{"compound": "chromium nitride (Cr3N2)", "system": "thin film exposing the (0001) face, thickness of about 7 Å, with substitution of the outermost N by C", "method": "PBEsol+DMFT", "largest local d moment surviving at long times in the paramagnet [Bohr magnetons]": 0.554, "largest instantaneous d-shell magnetic moment [Bohr magnetons]": 2.036, "effective mass enhancement": 1.548}
{"compound": "rubidium scandium chromium oxide (RbScCr2O8)", "space_group": "C2/m", "system": "S(O) defect (site 1 of 3), sublattice concentration 1/24", "method": "PBEsol+DMFT", "largest local d moment surviving at long times in the paramagnet [Bohr magnetons]": 0.000, "largest instantaneous d-shell magnetic moment [Bohr magnetons]": 1.730}
{"compound": "PdIn intermetallic", "space_group": "Pm-3m", "system": "Ti(In) defect, dopant: Ti, 25%", "method": "PBEsol+DMFT", "largest local d moment surviving at long times in the paramagnet [Bohr magnetons]": 0.973, "largest instantaneous d-shell magnetic moment [Bohr magnetons]": 1.769}
{"compound": "Co4PdAl5", "space_group": "P4/mmm", "method": "PBEsol+DMFT", "largest local d moment surviving at long times in the paramagnet [Bohr magnetons]": 0.150, "largest instantaneous d-shell magnetic moment [Bohr magnetons]": 1.323, "effective mass enhancement": 1.314}
{"compound": "CuInSiO4", "space_group": "Imma", "system": "Bi(Si) defect, sublattice concentration 1/6", "method": "PBEsol+DMFT", "largest local d moment surviving at long times in the paramagnet [Bohr magnetons]": 0.000, "largest instantaneous d-shell magnetic moment [Bohr magnetons]": 0.172}
{"compound": "Hf4FeIr3 intermetallic", "space_group": "I4/mmm", "system": "V(Ir)⁰ defect (8-fold site), 32-site supercell", "method": "PBEsol+DMFT", "largest local d moment surviving at long times in the paramagnet [Bohr magnetons]": 1.333, "largest instantaneous d-shell magnetic moment [Bohr magnetons]": 2.014}
{"compound": "hafnium nickel bismuth antimonide (Hf4Ni4Bi3Sb)", "space_group": "Fmm2", "method": "PBEsol+DMFT", "largest local d moment surviving at long times in the paramagnet [Bohr magnetons]": 0.044, "largest instantaneous d-shell magnetic moment [Bohr magnetons]": 1.039, "effective mass enhancement": 1.066}
{"compound": "Zr4V2C3N3", "space_group": "P3m1", "method": "PBEsol+DMFT", "largest local d moment surviving at long times in the paramagnet [Bohr magnetons]": 1.392, "largest instantaneous d-shell magnetic moment [Bohr magnetons]": 2.131}
{"compound": "mercury manganese oxide (HgMnO3)", "space_group": "R-3", "method": "PBEsol+DMFT", "largest local d moment surviving at long times in the paramagnet [Bohr magnetons]": 2.931, "largest instantaneous d-shell magnetic moment [Bohr magnetons]": 3.133}
{"compound": "HfMn2Pt9 intermetallic", "space_group": "P4/mmm", "method": "PBEsol+DMFT", "largest local d moment surviving at long times in the paramagnet [Bohr magnetons]": 3.999, "largest instantaneous d-shell magnetic moment [Bohr magnetons]": 4.095}
{"compound": "PdAg5Sn2 intermetallic", "space_group": "P3m1", "method": "PBEsol+DMFT", "largest local d moment surviving at long times in the paramagnet [Bohr magnetons]": 0.004, "largest instantaneous d-shell magnetic moment [Bohr magnetons]": 0.645}
{"compound": "YTi2Al4", "space_group": "I4/mmm", "system": "(100) surface, 3.4 Å film", "method": "PBEsol+DMFT", "largest local d moment surviving at long times in the paramagnet [Bohr magnetons]": 0.408, "largest instantaneous d-shell magnetic moment [Bohr magnetons]": 1.729, "effective mass enhancement": 1.191}